Within HSE06-D3(BJ), the band of the rock of CH3 bonded to Si (mixed with the antisymmetric Si-C stretch of CH3 bonded to Si; the 2nd highest in wavenumber of 3 such; 2 modes per cell) at the reacting site after the step O-H* + SiMe3(NMe2) → O-SiMe3* + HNMe2 on α-quartz SiO2(10-10) with 7.6 vicinal silanols per nm² (1.3 nm² cell) (remark: not checked against measurements; the product may have lower forms) is found to have an IIR per cell (E ⊥ surface) of 1.0 km/mol.
the gas-phase silylation Co(Me-amd)2 + Si2H6 → Co(Me-amd)(SiH3) + SiH3N(C(CH3)(NCH3))(CH3) (Me-amd: N,N'-dimethylacetamidinate) was studied in transition-state theory with Eckart tunneling on r²SCAN-D4//ωB97X-D3(BJ) (remark: not checked against measurements), where its decadic logarithm of the reaction rate constant in cm³ per molecule per second at 100 °C in the high-pressure limit equals -18.1, its decadic logarithm of the reaction rate constant in cm³ per molecule per second at 200 °C in the high-pressure limit equals -16.4, its decadic logarithm of the reaction rate constant in cm³ per molecule per second at 300 °C in the high-pressure limit equals -16.1 and its decadic logarithm of the reaction rate constant in cm³ per molecule per second at 400 °C in the high-pressure limit equals -16.0.
interstitial H in amorphous In-Ga-Mg oxide (In:Ga:Mg = 1:1:1) (154-atom sample no. 1, Fermi level at the conduction band minimum, against ½H2) was studied in DD-PBE0 (remark: a learned potential made the glass; not checked against measurements), where its energy of formation at the most favourable site (charge -1, only the hydride included at -1) equals -0.06 eV.
Al/H co-substituted polar orthorhombic ZrO2, Al at 3.12% of the cation sublattice and H at 1.56% of the anion sublattice (zero stress, single Zr31AlO63H SQS, homogeneous polarization switching via the tetragonal phase) was studied in GGA-PBEsol (remark: not checked against measurements), where its polarization reversal barrier equals 37.6 meV per formula unit, its E_reversed − E_initial (dopants fixed in place) equals 13.7 meV per formula unit and its c-axis spontaneous polarization, half the polarization change on switching equals 52.0 μC/cm².